Computed values

At the GGA-PBEsol level, cubic NiRh3Al8 in Pm-3m shows a bulk modulus of 130 GPa.